DFT results

crystal, symmetry, theory, result
RuAsO4, "I4_1md, tetragonal", r2SCAN, onset of interband transitions 0.46 eV; α_s (opaque sample) 69 %; visible light transmittance of a 10 nm film 58 %; spectral extent of optical hyperbolicity 0.00 eV; mean imaginary part of the interband dielectric function from 800 to 2500 nm 6.7
Rh7Sn3, C2/m, r2SCAN, ε_2 at 3 eV excluding the intraband (Drude) term 13; ε_2 at 5 eV excluding the intraband (Drude) term 7.2
PtSi2, "Fm-3m, cubic", r2SCAN, minimum Pt–Si interatomic distance 2.50 Å
V5Cr4Co, P4/mmm, r2SCAN, mean imaginary part of the interband dielectric function from 800 to 2500 nm 26
SrSeF, "Immm, orthorhombic", r2SCAN, ΔH_f -2.80 eV per atom
LaAu, "Cmcm, orthorhombic", r2SCAN, calculated band gap including spin-orbit coupling 0.00 eV
Tl4OF2, "I-42m, tetragonal", r2SCAN+rVV10 shifted to the HSE06 gap, n(E ⊥ c) at 589 nm 3.32; n_c(589 nm) 2.70
C6H11N3O6, P-1, r2SCAN+rVV10, calculated band gap 3.22 eV